[r2SCAN+D3(BJ)] SrMg₂Ti₂O₇ (strontium magnesium titanium oxide) (space group Imm2): calculated energy gap = 2.62 eV
[DFT (r2SCAN)] Sr₄Ir₂Pt₂C₃N (space group Fmmm) (remark: doubtful: the cell and its end members may not have kept one structure): mixing enthalpy with respect to Pmmm Sr₂IrPtN₂ and Pmmm Sr₂IrPtC₂ = -37.74 meV per atom
[SOGGA] Ti₂Pd₃ intermetallic (space group C2/m): density of states N(E) averaged over approximately EF ± 0.2 eV = 1.010 states/eV per atom
[SevenNet-0 (machine-learned potential)] V₅Ir intermetallic (space group Cmmm): wavenumber of the lowest-lying optical phonon at the Brillouin zone centre (negative if imaginary) = 79.98 1/cm
[SevenNet-0 (machine-learned potential)] Al₈P₄As₃Sb (space group P3m1), -0.75% strain applied along the [112̄0] axis (remark: without LO-TO splitting): ω_max(Γ) = 413 1/cm
[MS0] Cu₄SnSiS₆ (space group Cm): mean atomic volume = 18.7 A^3/atom
[PET-MAD-S 1.6 (machine-learned potential)] Hf3LiAl2 (space group P4/mmm): C44 = 66.65 GPa, Hill-averaged Poisson ratio = 0.307, aggregate compressional wave velocity VP = 4.315 km/s, polycrystalline shear wave velocity = 2.278 km/s, elastic-constant Debye temperature TD = 285.4 K
[DD-r2SCANH] ScAuO2 (space group P63/mmc): calculated energy gap = 3.37 eV
[DFT-PBEsol] In₄GaSb₅ (indium gallium antimonide) (space group Imm2), (001) in-plane biaxial strain of +2.4%: mean atomic volume = 34.1 A^3/atom
[r2SCAN+rVV10] ZnAu₂F₈ (zinc gold fluoride) (space group C2/m): calculated direct gap Eg,dir = 1.996 eV
[LDA (VWN)] PdB (palladium boride) (space group I4/mmm): density of states N(E) averaged over approximately EF ± 0.2 eV = 0.259 states/eV per atom, average Fermi velocity = 4.746 10⁵ m/s
[MS-B86bl] ZrGa₂In intermetallic (space group P4/mmm): ΔEf = -0.41 eV atom⁻¹
[LAK] vulcanite CuTe (space group Pmmn) (remark: doubtful): density of states N(E) averaged over approximately EF ± 0.2 eV = 0.319 states/eV per atom
[PET-OMat-S (machine-learned potential)] Pb3GeO8 (space group R-3): mean atomic volume = 12.3 A^3/atom
[DFT-PBEsol] Ba₂Bi₂O₂S₃ (space group C2/m): ΔEf = -1.59 eV atom⁻¹
[PET-OMat-S+D3(BJ) (machine-learned potential)] NBrCl (space group P1̄): mean atomic volume = 27.9 A^3/atom
[SOGGA] Hf₃Ag₂AuZn₆ intermetallic (space group Immm): ΔEf = -0.15 eV atom⁻¹
[hybrid DFT (HSE06)] Ta₂W₂Ru intermetallic (space group C2/m): ΔEf = -0.10 eV atom⁻¹
[DFT (r2SCAN)] CaPt2Zn3 (space group P6/mmm): mean atomic volume = 17.3 A^3/atom
[r2SCAN+rVV10+SOC] TaW₂Ti intermetallic (space group C2/m): mean atomic volume = 16.3 A^3/atom
[DFT-PBEsol] Ga₂AlP₂Sb (space group P3m1): wavenumber of the lowest-lying optical phonon at the Brillouin zone centre (negative if imaginary) = 50.63 1/cm, directionally averaged lattice thermal conductivity κL at room temperature = 18.86 W/m·K, phonon thermal conductivity perpendicular to the c-axis at room temperature = 22.10 W/m·K, lattice thermal conductivity κL along c at room temperature = 12.40 W/m·K, isotopically pure lattice thermal conductivity κ_pure at room temperature, averaged over x, y and z = 19.20 W/m·K
[TM] TaWMoSi₆ (tantalum tungsten molybdenum silicide) (space group Fmm2): density of states N(E) averaged over approximately EF ± 0.2 eV = 0.273 states/eV per atom
[DFT-PBEsol] Be₂Si₂N₃Sb (space group C2): polycrystalline shear wave velocity = 3.888 km/s, elastic-constant Debye temperature TD = 537.7 K
[hybrid DFT (HSE06)] chalcopyrite GaAlN₂: calculated direct gap Eg,dir = 4.278 eV